Calculated properties

Compound, System, Method, Remark, Ligand-uptake reaction energy [eV]
F-terminated m-ZrO2(-111) (18.0 F nm⁻²), "reaction Zr(acnac)* + F* + Hacnac(g) → Zr(acnac)2* + HF(g) (acnac = 4-iminopent-2-en-2-olate) at a top Zr atom (originally bonded to 6 F; already out on the surface, 6.4 Å from its lattice site), rebuilt surface geometry, in-plane cell area 1.33 nm²", rev-vdW-DF2//r2SCAN+rVV10, "not checked against measurements; includes a rearrangement of the surface; the surface has many rebuilt forms, and lower ones may exist; the surface is metastable, as it has a lower form", -0.48
LaCl3(10-10), "reaction LaI* + Cl* + HI(g) → LaI2* + HCl(g) at a top La atom (originally bonded to 8 Cl), periodic surface cell, 1.96 nm² in area", RPBE//r2SCAN+rVV10, not checked against measurements, 0.05
CuCl(110), "reaction Cu* + Cl* + H(Me2amd)(g) → Cu(Me2amd)* + HCl(g) (Me2amd = N,N'-dimethylacetamidinate) at a top Cu atom (originally bonded to 3 Cl), 1.60 nm² cell", RPBE//r2SCAN+rVV10, "not checked against measurements; the whole slab distorted, so it may not be the real surface", 0.87
"(0001) surface of fluorinated α-Al2O3, 10.2 F atoms/nm²", "reaction Al* + F* + Si(CH3)3(OCH3)(g) → Al(OCH3)* + SiF(CH3)3(g) at a top Al atom (originally bonded to 3 F and 3 O), rebuilt surface geometry, in-plane cell area 1.37 nm²", r2SCAN+rVV10, "not checked against measurements; the surface has many rebuilt forms, and lower ones may exist", -1.05
CuCl2(001), "reaction Cu(NH2)* + Cl* + NH3(g) → Cu(NH2)2* + HCl(g) at a top Cu atom (originally bonded to 4 Cl), periodic surface cell, 1.67 nm² in area", RPBE//r2SCAN+rVV10, not checked against measurements; a lower magnetic state may exist; another spin state is close in energy; its electronic state is in doubt, 0.40
5-coordinated surface site of CrF3 (01-12), "reaction Cr* + F* + Al(CH3)3(g) → Cr(CH3)* + AlF(CH3)2(g) at a top Cr atom (originally bonded to 5 F), periodic surface cell, 1.27 nm² in area", RPBE//r2SCAN+rVV10, not checked against measurements; its electronic state is in doubt, -0.08
5-fold site of α-AlF3(01-12), "reaction Al(tfac)* + F* + Htfac(g) → Al(tfac)2* + HF(g) (tfac = trifluoroacetylacetonate) at a top Al atom (originally bonded to 5 F), periodic surface cell, 1.92 nm² in area", r2SCAN+rVV10, not checked against measurements; a state may be metastable, 0.74
5-coordinated surface site of GaF3 (01-12), "reaction Ga(NMe3)* + NMe3(g) → Ga(NMe3)2* at a top Ga atom (originally bonded to 5 F), periodic surface cell, 2.01 nm² in area", HSE06-D3(BJ)//r2SCAN+rVV10, not checked against measurements; a state may be metastable, 0.72
GaN(0001) with Cl:Ga(top) = 3:4, "reaction Ga(Me2amd)* + Cl* + H(Me2amd)(g) → Ga(Me2amd)2* + HCl(g) (Me2amd = N,N'-dimethylacetamidinate) at a top Ga atom (originally bonded to 3 N and 2 Cl), periodic surface cell, 1.05 nm² in area", ωB97M-V//r2SCAN+rVV10, not checked against measurements; a state may be metastable; the polar slab has an unscreened field, 3.07
amorphous SiO2 at a free-OH density of 1.4 nm⁻², "reaction Si(tfac)3* + Htfac(g) → Si(tfac)4* + H* (on O) (tfac = trifluoroacetylacetonate) at a top Si atom (originally bonded to 4 O), periodic surface cell, 1.45 nm² in area", HSE06-D3(BJ)//r2SCAN+rVV10, "not checked against measurements; a state may be metastable; another Si also takes a fifth neighbour, which the equation doesn't show; crowded by its periodic images; one patch of a glass that a learned potential made; the site is in a strained three-membered ring; the surface is metastable, as it has a lower form", -0.65
β-ZrF4(-111) slab, "reaction Zr(C2H5)2* + F* + C2H6(g) → Zr(C2H5)3* + HF(g) at a top Zr atom (originally bonded to 6 F), periodic surface cell, 1.80 nm² in area", RPBE//r2SCAN+rVV10, not checked against measurements, 2.58
SnF4(001), "reaction Sn(OH)* + F* + H2O(g) → Sn(OH)2* + HF(g) at a top Sn atom (originally bonded to 6 F), 1.65 nm² cell", rev-vdW-DF2//r2SCAN+rVV10, not checked against measurements, -0.06
YF3(010) surface with one added formula unit of YF3, "reaction Y(CH3)2* + F* + Al(CH3)3(g) → Y(CH3)3* + AlF(CH3)2(g) at the added Y atom (originally bonded to 6 F), periodic surface cell, 1.66 nm² in area", rev-vdW-DF2//r2SCAN+rVV10, not checked against measurements, 1.06
CaF2(111), "reaction Ca* + F* + H(Me2amd)(g) → Ca(Me2amd)* + HF(g) (Me2amd = N,N'-dimethylacetamidinate) at a top Ca atom (originally bonded to 7 F), periodic surface cell, 1.52 nm² in area", rev-vdW-DF2//r2SCAN+rVV10, not checked against measurements, 1.37
sixfold-coordinated site on ScF3(100), "reaction Sc(NMe2)2* + F* + HNMe2(g) → Sc(NMe2)3* + HF(g) at a top Sc atom (originally bonded to 6 F), periodic surface cell, 1.62 nm² in area", r2SCAN+rVV10, not checked against measurements; a state may be metastable, 2.13
bare NiO(100), "reaction NiCl2* + pyridine(g) → NiCl2(py)* (py = pyridine) at a top Ni atom (originally bonded to 5 O), 1.38 nm² cell", r2SCAN+rVV10, not checked against measurements, -1.52
amorphous ZrF4, "reaction Zr* + TMEDA(g) → Zr(TMEDA)* (TMEDA = tetramethylethylenediamine) at a top Zr atom (originally bonded to 6 F), 1.39 nm² cell", HSE06-D3(BJ)//r2SCAN+rVV10, not checked against measurements; one site of one small amorphous model, -2.34
rutile SnO2(110) fluorinated to a coverage of 9.3 F atoms/nm², "reaction Sn* + NH3(g) → Sn(NH3)* at a top Sn atom (originally bonded to 5 O and 1 F), periodic surface cell, 1.29 nm² in area", ωB97M-V//r2SCAN+rVV10, not checked against measurements; a state may be metastable; sensitive to the slab's thickness, -1.03
MnCl2(10-14), "reaction Mn* + dmpe(g) → Mn(dmpe)* (dmpe = 1,2-bis(dimethylphosphino)ethane) at a top Mn atom (originally bonded to 5 Cl), periodic surface cell, 1.58 nm² in area", ωB97M-V//r2SCAN+rVV10, not checked against measurements, -2.09
HfF4(-111), "reaction Hf* + F* + Sn(acac)2(g) → Hf(acac)* + SnF(acac)(g) at a top Hf atom (originally bonded to 6 F), periodic surface cell, 1.78 nm² in area", r2SCAN+rVV10, not checked against measurements, -1.10
CdF2(111), "reaction Cd* + pyridine(g) → Cd(py)* (py = pyridine) at a top Cd atom (originally bonded to 7 F), periodic surface cell, 1.50 nm² in area", HSE06-D3(BJ)//r2SCAN+rVV10, not checked against measurements, -1.03
CoCl2(10-14) with one added CoCl2 unit, "reaction Co* + DME(g) → Co(DME)* (DME = 1,2-dimethoxyethane) at the added Co atom (originally bonded to 4 Cl), 1.49 nm² cell", r2SCAN+rVV10, not checked against measurements, -1.88
MgF2(110), "reaction Mg(OCH3)* + F* + Si(CH3)3(OCH3)(g) → Mg(OCH3)2* + SiF(CH3)3(g) at a top Mg atom (originally bonded to 5 F), 1.58 nm² cell", HSE06-D3(BJ)//r2SCAN+rVV10, not checked against measurements; a state may be metastable, 0.13
bare rutile GeO2(110), "reaction Ge* + Hhfac(g) → Ge(hfac)* + H* (on O) at a top Ge atom (originally bonded to 5 O), 1.43 nm² cell", HSE06-D3(BJ)//r2SCAN+rVV10, not checked against measurements; sensitive to the slab's thickness, -2.30